Within rev-vdW-DF2, the reaction H2* → 2 H* on Ru(10-15) precovered with 1.2 cymene per nm² (1.69 nm² cell, cymene: p-cymene) (remark: this method missed its lab check on clean surfaces' barriers; the clean surface's value is doubtful; the clean surface's cell may differ in width) is found to have a difference in gas-referenced transition-state energy between the covered and clean surfaces (covered − clean) of -0.27 eV.